Q: What does rev-vdW-DF2 give for the reaction NO* → N* + O* on N-terminated ε-TaN(10-11)?
A: The d(N–O) at the transition state for the bond being cleaved is 1.76 angstrom, the modulus of the imaginary harmonic frequency of the transition structure on a rigid slab is 597 cm⁻¹, the total net Bader charge of the adsorbed species in the TS geometry is -1.75 e and the change in forward activation energy on including zero-point energy is -0.04 eV.

Q: What does rev-vdW-DF2 give for NO_ads → N_ads + O_ads on the (211) surface of rhodium?
A: The d(N–O) at the transition state for the bond being cleaved is 1.64 angstrom, the modulus of the imaginary harmonic frequency of the transition structure on a rigid slab is 477 cm⁻¹, the total net Bader charge of the adsorbed species in the TS geometry is -1.04 e and the change in forward activation energy on including zero-point energy is -0.05 eV.

Q: What does rev-vdW-DF2 give for NO_ads → N_ads + O_ads on the (10-15) surface of ruthenium?
A: The d(N–O) at the transition state for the bond being cleaved is 1.55 angstrom, the modulus of the imaginary harmonic frequency of the transition structure on a rigid slab is 391 cm⁻¹, the total net Bader charge of the adsorbed species in the TS geometry is -1.19 e and the change in forward activation energy on including zero-point energy is -0.03 eV.

Q: What does rev-vdW-DF2 give for the splitting of the NO adsorbate into nitrogen and oxygen adatoms on the silicon-terminated (011) face of PtSi (unit-cell edges b < a < c)?
A: The d(N–O) at the transition state for the bond being cleaved is 1.96 angstrom, the modulus of the imaginary harmonic frequency of the transition structure on a rigid slab is 419 cm⁻¹, the total net Bader charge of the adsorbed species in the TS geometry is -2.05 e and the change in forward activation energy on including zero-point energy is -0.03 eV.

Q: What does rev-vdW-DF2 give for NO* + * → N* + O* on Si-terminated NbSi2(10-12), with * a surface site (remark: the surface itself rearranges)?
A: The d(N–O) at the transition state for the bond being cleaved is 1.72 angstrom, the modulus of the imaginary harmonic frequency of the transition structure on a rigid slab is 372 cm⁻¹, the total net Bader charge of the adsorbed species in the TS geometry is -2.11 e and the change in forward activation energy on including zero-point energy is -0.05 eV.

Task: estimate the rev-vdW-DF2 result for NO_ads → N_ads + O_ads on the (111) surface of nickel.
Answer: d(N–O) at the transition state for the bond being cleaved 1.67 angstrom, modulus of the imaginary harmonic frequency of the transition structure on a rigid slab 474 cm⁻¹, total net Bader charge of the adsorbed species in the TS geometry -1.12 e and change in forward activation energy on including zero-point energy -0.06 eV

Q: What does rev-vdW-DF2 give for the surface reaction NO_ad → N_ad + O_ad on the mixed Ru–Si termination of RuSi(110) (structure type CsCl)?
A: The d(N–O) at the transition state for the bond being cleaved is 1.70 angstrom, the modulus of the imaginary harmonic frequency of the transition structure on a rigid slab is 310 cm⁻¹, the total net Bader charge of the adsorbed species in the TS geometry is -2.00 e and the change in forward activation energy on including zero-point energy is -0.07 eV.

Task: estimate the rev-vdW-DF2 result for NO* + * → N* + O* on Si-terminated Mo5Si3(110), with * a surface site.
Answer: d(N–O) at the transition state for the bond being cleaved 1.88 angstrom, modulus of the imaginary harmonic frequency of the transition structure on a rigid slab 384 cm⁻¹, total net Bader charge of the adsorbed species in the TS geometry -1.93 e and change in forward activation energy on including zero-point energy -0.05 eV